Calculated properties

Compound  Theory  Remark  Result
crystalline Zr3HfN4 on amorphous ZrO2 with 2 O/nm² between them  r²SCAN  a learned potential made the glass  vacuum WF of the gate electrode with the dielectric removed 4.550 eV; work per unit area to separate the interface without relaxation 4.539 J/m2
Pt(111)/TaN(11−20) (ε-TaN structure) interface  r2SCAN+rVV10  -  separation between the metal and substrate slabs 1.98 Å
VIr3(110) (Pm-3m) on PbTiO3(100) (P4mm)  r2SCAN+rVV10  this method failed a lab check: work of separation  work of separation 2.12 J/m2
InxAl1−xN (x = 0.0625)/In0.0625Al0.8125Ga0.125N heterojunction grown on AlN(10−10)  HSE06+SOC  this method failed a lab check: barrier for holes  VBM of the first layer relative to the second layer -0.106 eV